Formula & Symmetry & System & Functional & Remark & ²⁹Si isotropic hyperfine coupling constant [MHz] & Anisotropic ²⁹Si hyperfine constant b (A∥ = a + 2b) [MHz] \\
\hline
4H-SiC & - & P–Be complex (P$_\text{Si}$–Be$_\text{Si}$), 4H polytype, charge 0, spin 1/2, on the hexagonal site of Si and the quasi-cubic site of Si, about C1 symmetry, nucleus: Si with 4 C at 1.86 to 1.90 Å, 1.86 Å from the atom with the most spin, the highest in isotropic coupling's size of 3 such & r²SCAN on HSE06 geometries & the isotropic part lacks core polarization & 26.8 & -1.00 \\
diamond cubic Si & Fd-3m & Au on Si's site next to Te on Si's site, charge +1, spin 1, about C3v symmetry, nucleus: Si with 3 Si at 2.32 to 2.34 Å and 1 Au at 2.40 Å, 2.4 Å from the atom with the most spin, mean of 3 alike & r²SCAN on HSE06 geometries & the ground state is unsure; the isotropic part lacks core polarization & -41.5 & -14.4 \\
beta-Si$_3$N$_4$ & - & Hf–C complex (Hf$_\text{Si}$–C$_\text{Si}$), charge +1, spin 1/2, about C1 symmetry, nucleus: Si with 4 N at 1.70 to 1.77 Å, 3.28 Å from the atom with the most spin & r²SCAN on HSE06 geometries & the isotropic part lacks core polarization & 5.47 & -0.71 \\
zircon-type HfSiO$_4$ & - & F–Al complex (F$_\text{O}$–Al$_\text{Si}$), charge -1, spin 1/2, about Cs symmetry, nucleus: Si with 4 O at 1.60 to 1.63 Å, 3.64 Å from the atom with the most spin, mean of 2 alike & PBEsol on HSE06 geometries & this charge is never the stable one; the isotropic part lacks core polarization & -1.26 & -1.17 \\
zinc-blende Si$_{0.5}$Ge$_{0.5}$ & F$\bar{4}$3m, No. 216 & vanadium interstitial, an ordered alloy, charge 0, spin 1/2, about C3v symmetry, nucleus: Si with 4 Ge at 2.39 to 2.40 Å, 4.6 Å from the atom with the most spin, mean of 6 alike & r²SCAN on HSE06 geometries & the ground state is unsure; the isotropic part lacks core polarization & 10.8 & 0.27 \\
ZrSiO4 & I41/amd & La on Zr's site next to La on Zr's site, charge +2, spin 2, about C2 symmetry, nucleus: Si with 4 O at 1.60 to 1.65 Å, 1.65 Å from the atom with the most spin, mean of 2 alike & PBEsol on HSE06 geometries & the defect's images may have set the spin's place; the isotropic part lacks core polarization & 5.19 & -0.20 \\